Computed values

r²SCAN+rVV10 run on cubic SnTe(100)/cubic Si(111) interface, fit 2 finished: minimum interfacial distance = 2.54 Å